formula; case; theory; remark; thermodynamic threshold energy at 0 K [eV]
the gas-phase dissociative electron attachment e⁻ + SnH3(NEt2) → SnH2(NEt2)⁻ + H; -; ωB97M-V//ωB97X-D3(BJ); not checked against measurements; 1.13
electron-induced heterolytic dissociation GeCl₂(NH₃) → GeCl₂⁻ + NH₃⁺ in the gas phase; -; ωB97M-V//ωB97X-D3(BJ); not checked against measurements; 9.54
dipolar dissociation (DD) channel e⁻ + Si(CF₃)Cl₂ → Cl⁻ + [Si(CF₃)Cl]⁺ + e⁻ (gas phase); -; r2SCAN-D4//ωB97X-D3(BJ); not checked against measurements; 9.18
gas-phase dissociative electron attachment e⁻ + BH2(OtBu) → BH2⁻ + OtBu; -; CCSD(T)//ωB97X-D3(BJ); "not checked against measurements; a ground state's spin is unsure"; 5.80
gas-phase dissociative electron attachment e⁻ + iPr → CH3CH⁻ + CH3; parent molecule: isopropyl radical; B2GP-PLYP-D3(BJ)//ωB97X-D3(BJ); not checked against measurements; 3.86
gas-phase dissociative electron attachment e⁻ + Cu(acac) → Cu + acac⁻; acac: acetylacetonato; r2SCAN-D4//ωB97X-D3(BJ); not checked against measurements; 0.76
electron-induced heterolytic dissociation SnF₄(C₂H₄) → SnF₄⁻ + C₂H₄⁺ in the gas phase; -; B2GP-PLYP-D3(BJ)//ωB97X-D3(BJ); not checked against measurements; 8.17
gas-phase dissociative ionization e⁻ + MoO2Cl(NMe2) → MoOCl(NMe2)⁺ + O + 2 e⁻; -; r2SCAN-D4//ωB97X-D3(BJ); not checked against measurements; 14.02
gas-phase ion-pair formation e⁻ + AlEt3 → AlEt2⁺ + C2H5⁻ + e⁻; -; B2GP-PLYP-D3(BJ)//ωB97X-D3(BJ); not checked against measurements; 9.52
gas-phase dissociative ionization e⁻ + AlCl(NMe2)2 → Al(NMe2)2 + Cl⁺ + 2 e⁻; -; ωB97M-V//ωB97X-D3(BJ); not checked against measurements; 18.36
gas-phase dissociative ionization e⁻ + MgEt2 → MgEt + C2H5⁺ + 2 e⁻; -; B2GP-PLYP-D3(BJ)//ωB97X-D3(BJ); not checked against measurements; 10.35
electron-attachment-induced fragmentation of vapor-phase Mo(O)H₂ into MoH₂⁻ and neutral O; -; B2GP-PLYP-D3(BJ)//ωB97X-D3(BJ); not checked against measurements; 5.71
gas-phase DI process e⁻ + B(SH)₂ → 2e⁻ + B(SH)⁺ + SH; -; CCSD(T)//ωB97X-D3(BJ); not checked against measurements; 12.48
gas-phase dissociative electron attachment e⁻ + MoCl2(OEt) → MoCl(OEt)⁻ + Cl; -; ωB97M-V//ωB97X-D3(BJ); not checked against measurements; 2.83
gas-phase dissociative ionization e⁻ + InEt2Cl → InEt2⁺ + Cl + 2 e⁻; -; B2GP-PLYP-D3(BJ)//ωB97X-D3(BJ); not checked against measurements; 9.94
the gas-phase dissociative ionization e⁻ + W(CO)4 → W(CO)3 + CO⁺ + 2 e⁻; -; r2SCAN-D4//ωB97X-D3(BJ); not checked against measurements; 15.95